compound; symmetry; functional; volume [Å³/atom]
TiZr₃; Pm-3m, cubic; vdW-DF3-opt1; 20.9